First-principles data

## GeSi4 (R-3m)
DFT-LDA results
calculated widest band gap in the vicinity of the Fermi level: 0.440 eV
calculated energy gap between occupied and unoccupied states: 0.440 eV
observed: Si0.8Ge0.2 (alloy, amorphous): optical gap 1.62 eV (film, hydrogenated (a-Si1-xGex:H), glow discharge)

## Ge3Si3N8 (Pm, monoclinic)
DFT (PBEsol) results
calculated widest band gap in the vicinity of the Fermi level: 3.166 eV
calculated energy gap between occupied and unoccupied states: 3.166 eV

## HfZrSi2O8 (I-4, tetragonal), Ge atom occupying a Si lattice site (site 1 of 2), 1 in 4
DFT (PBE) results
calculated widest band gap in the vicinity of the Fermi level: 4.213 eV
calculated energy gap between occupied and unoccupied states: 4.213 eV

## HfZr2TiO8 (P2, monoclinic)
r²SCAN+D3(BJ)-ATM results
calculated widest band gap in the vicinity of the Fermi level: 3.417 eV
calculated energy gap between occupied and unoccupied states: 3.417 eV

## GeBiSbS4 (R3m, rhombohedral), Sn atom occupying a Sb lattice site, 1 in 4
rev-vdW-DF2 results
calculated widest band gap in the vicinity of the Fermi level: 0.220 eV
calculated energy gap between occupied and unoccupied states: 0.000 eV

## Mg2CdZnO4 (P4mm, tetragonal)
PBEsol+D3(BJ) results
calculated widest band gap in the vicinity of the Fermi level: 0.435 eV
calculated energy gap between occupied and unoccupied states: 0.435 eV

## NaLiNb2O6 (R3, rhombohedral), neutral Li self-interstitial, 40-atom cell
HSEsol results
calculated widest band gap in the vicinity of the Fermi level: 3.797 eV
calculated energy gap between occupied and unoccupied states: 0.000 eV

## HfTiSe4, La atom occupying a Hf lattice site in a sheet, 1 in 6
DFT (r2SCAN) results
calculated widest band gap in the vicinity of the Fermi level: 0.349 eV
calculated energy gap between occupied and unoccupied states: 0.000 eV